First-principles data

α-cristobalite SiO₂(101) slab with single (Q3) silanols at a coverage of 4.9 nm⁻², C atom (in C4H11O3Si; bonded to 3 H and C; one of 2 alike) of the adsorbed product of the step O-Si(OEt)3* + H2O → O-Si(OH)(OEt)2* + EtOH (earlier: Si(OEt)4 binds at O-H and loses OEt as EtOH), 0.61 nm⁻² coverage / HSE06 ΔSCF on r²SCAN+rVV10 geometries (remark: not checked against measurements; the product may have lower forms) / core-level C 1s binding-energy shift (relative to C bonded to 3 H and C in gaseous Si(OEt)4) -0.21 eV
Si0.5Ge0.5(100)-(2×1), with one H on each dimer atom, C atom (in C4F6; bonded to 2 F and C, and to Ge of the surface) of reacted hexafluorobutadiene (inserted into a surface Ge-Si bond), coverage 0.82 per nm² / PBEsol ΔSCF on r²SCAN+rVV10 geometries (remark: not checked against measurements; one random arrangement of the alloy; other products may be lower) / C 1s XPS chemical shift referenced to the C atom bonded to C and 2 F in the free C₄F₆ molecule -2.55 eV
amorphous Al₂O₃ surface with OH at an areal density of 7.2 nm⁻², C atom (in a molecule with no bond to the surface; bonded to 3 H and Si; C-Si 1.86 Å; one of 2 alike) of intact adsorbed SiMe3Cl, 0.90 nm⁻² coverage / HSE06 ΔSCF on r²SCAN+rVV10 geometries (remark: not checked against measurements; one small patch, and a learned potential made the glass; the surface is metastable, as it has a lower form; at best metastable, as a reacted form is lower) / C 1s photoelectron line shift in binding energy, with C coordinated to 3 H and one Si in TMCS vapor set to zero -0.88 eV
O-covered Mo(110) (0.50 ML, threefold sites, 2×1), C atom (bonded to 2 H and C, and to 2 Mo of the surface) of intact adsorbed C2H4, 0.89 nm⁻² coverage / r²SCAN ΔSCF on r²SCAN+rVV10 geometries (remark: not checked against measurements; a bond of the surface opens) / ΔBE(C 1s) vs. C bonded to 2 H and C in C₂H₄(g) after adding Φ of the adsorbate-free surface -2.02 eV / initial-state component of the C 1s binding-energy shift with respect to C bonded to 2 H and another C in the free C₂H₄ molecule (vacuum-referenced by adding the adsorbate-free surface's work function) 1.47 eV / final-state part of ΔBE(C 1s) vs. C bonded to 2 H and C in C₂H₄(g) (work function Φ of the adsorbate-free surface added) -3.49 eV
bare monoclinic ZrO2(-111), C atom (in C5HF6O2; bonded to H and 2 C) of reacted hexafluoroacetylacetone (enol) (split into C5HF6O2 (on Zr) and H (on O)), coverage 0.75 per nm² / r²SCAN ΔSCF on r²SCAN+rVV10 geometries (remark: not checked against measurements; other products may be lower) / C 1s binding energy shift vs. C bound to H and 2 C in gaseous hexafluoroacetylacetone -1.48 eV / initial-state part of the C 1s shift (relative to C bonded to H and 2 C in gaseous Hhfac) -0.13 eV / final-state (screening) part of the C 1s shift (relative to C bonded to H and 2 C in gaseous Hhfac) -1.35 eV
OH-terminated m-HfO₂(1̄11) (terminal OH: 2.3 nm⁻², bridging OH: 2.3 nm⁻²), C atom (in C10H24MoN3; bonded to 3 H and N; one of 2 alike) of the adsorbed product of the step O-H* + Mo(NtBu)2(NMe2)2 → O-Mo(NtBu)2(NMe2)* + HNMe2, 0.76 nm⁻² coverage / HSE06 ΔSCF on r²SCAN+rVV10 geometries (remark: not checked against measurements; the product may have lower forms) / core-level C 1s binding-energy shift (relative to C bonded to 3 H and N in gaseous Mo(NtBu)2(NMe2)2) -0.74 eV
Ru(0001)-p(2×2)-O (θ = 1/4, hcp sites), C atom (bonded to H, C and N; C-C 1.36 Å, C-N 1.37 Å) of intact adsorbed imidazole, 0.99 nm⁻² coverage / RPBE ΔSCF on r²SCAN+rVV10 geometries (remark: not checked against measurements; the hole is probably overscreened in this small cell) / core-level C 1s binding-energy shift (relative to C bonded to H, C and N in gaseous imidazole, 1.37 and 1.37 Å from its heavy neighbours, after adding the adsorbate-free surface's work function) -0.36 eV
Si(100)-(2×1), with one H on each dimer atom, C atom (in C7H7O; bonded to 2 H, O and C) of reacted benzaldehyde (turned into C7H7O (with H from the slab, on Si)), coverage 0.85 per nm² / PBEsol ΔSCF on r²SCAN+rVV10 geometries (remark: not checked against measurements; other products may be lower) / core-level C 1s binding-energy shift (relative to C bonded to H, O and C in gaseous benzaldehyde) -2.05 eV